First-principles data

Formula, Space group, Functional, Result
Ba2RhSb, Amm2, r2SCAN+rVV10, "ħω_p (intraband, unscreened) 1.78 eV; minimum unscreened plasma energy over polarizations 1.08 eV; energy of the lowest-lying plasmon 9.39 eV; solar absorptance αs (opaque) 56 %; T_lum (film thickness 10 nm) 34 %; spectral width of the hyperbolic regime 0.05 eV"
BaRhBiSb, Cmcm, r2SCAN+rVV10, "ħω_p (intraband, unscreened) 3.66 eV; minimum unscreened plasma energy over polarizations 2.74 eV; energy of the lowest-lying plasmon 11.77 eV; solar absorptance αs (opaque) 48 %; T_lum (film thickness 10 nm) 31 %; spectral width of the hyperbolic regime 0.00 eV"
NpTe, Fm-3m, r2SCAN+rVV10, "ħω_p (intraband, unscreened) 2.88 eV; energy of the lowest-lying plasmon 11.52 eV; localized surface plasmon resonance quality factor −ε1/ε2 at 633 nm 0.05; solar absorptance αs (opaque) 54 %; T_lum (film thickness 10 nm) 51 %; mean imaginary dielectric constant ε₂ due to interband transitions at wavelengths of 800 to 2500 nm 20"
Pt4Tm3, "R-3, rhombohedral", r2SCAN, "ħω_p (intraband, unscreened) 3.11 eV; minimum unscreened plasma energy over polarizations 3.01 eV; energy of the lowest-lying plasmon 13.21 eV; localized surface plasmon resonance quality factor −ε1/ε2 at 633 nm 0.10; solar absorptance αs (opaque) 40 %; T_lum (film thickness 10 nm) 24 %"
Zn15Cu2Sc2, "R-3m, rhombohedral", r2SCAN, "ħω_p (intraband, unscreened) 4.13 eV; minimum unscreened plasma energy over polarizations 3.88 eV; energy of the lowest-lying plasmon 12.87 eV; localized surface plasmon resonance quality factor −ε1/ε2 at 633 nm 0.07; solar absorptance αs (opaque) 36 %; T_lum (film thickness 10 nm) 24 %"
Zn5Pd3, "Cmmm, orthorhombic", r2SCAN, "ħω_p (intraband, unscreened) 6.31 eV; minimum unscreened plasma energy over polarizations 5.28 eV; energy of the lowest-lying plasmon 12.06 eV; localized surface plasmon resonance quality factor −ε1/ε2 at 633 nm 0.96; solar absorptance αs (opaque) 30 %; T_lum (film thickness 10 nm) 41 %"
SnPdSb, "F-43m, cubic", r2SCAN, "ħω_p (intraband, unscreened) 6.54 eV; energy of the lowest-lying plasmon 14.65 eV; localized surface plasmon resonance quality factor −ε1/ε2 at 633 nm 0.27; solar absorptance αs (opaque) 35 %; T_lum (film thickness 10 nm) 18 %; mean imaginary dielectric constant ε₂ due to interband transitions at wavelengths of 800 to 2500 nm 18"
RhSc2La, "P4/mmm, tetragonal", r2SCAN, "ħω_p (intraband, unscreened) 4.47 eV; minimum unscreened plasma energy over polarizations 2.17 eV; energy of the lowest-lying plasmon 11.53 eV; localized surface plasmon resonance quality factor −ε1/ε2 at 633 nm 0.34; solar absorptance αs (opaque) 37 %; T_lum (film thickness 10 nm) 24 %"